crystal, space group, method, remark, result
tetragonal Ga-Cu compound Ga2Cu, P4/mmm, PBEsol, doubtful: it includes the strain energy of another functional's geometry, formation energy from the elements 0.0 eV atom⁻¹
trigonal Ba2SrZr3O9 (barium strontium zirconium oxide), P-3m1, rigid-ion Morse (force field), -, elastic tensor component C44 126.7 GPa; ν_VRH 0.261; vL (polycrystal) 7.339 km/s; polycrystalline shear wave velocity 4.172 km/s; Debye temperature from elastic constants 564.4 K